Computed values

surface-hydroxylated m-ZrO2(-111) (4.5 OH_br/nm²), surface Zr atom (bonded to 6 O, and to N of the adsorbate; 1.2 Å below the adsorbate-free surface's top heavy atom) beside the adsorbed product of the step O-H* + SiH(NMe2)3 → O-SiH(NMe2)2* + HNMe2, coverage 0.75 × 10¹⁴ cm⁻²
functional: r2SCAN ΔSCF on r2SCAN+rVV10 geometries
remark: its lab check passed, but had no case like this; the product may have lower forms; less sure for a transition metal in a compound
ΔE_B(Zr 3d5/2) relative to the substrate line: 0.26 eV
Zr 3d5/2 XPS shift due to initial-state effects, measured from the substrate's own peak: 0.31 eV
relaxation contribution to the Zr 3d5/2 chemical shift with respect to the substrate peak: -0.05 eV